Simulation summary

* Y4Mg4H [P4/mmm]: r²SCAN net magnetic moment 0.0 μB/atom
* tetragonal Ti5NiSb2 [I4/mcm, tetragonal]: r²SCAN net magnetic moment 0.3 μB/atom